DFT results

| Formula | Symmetry | Theory | Result |
|---|---|---|---|
| alpha-Na2S2 | P-62m | r²SCAN shifted to the HSE06 gap | long-wavelength refractive index 1.90; electronic dielectric constant 3.61; refractive index at a wavelength of 589 nm 1.96; long-wavelength Δn 0.423; birefringence at 589 nm 0.475; direct-transition absorption onset at α = 1 × 10⁴ cm⁻¹ 4.45 eV |
| F6IrZn | R-3 | DFT-HSE06 | calculated lowest direct bandgap 2.11 eV |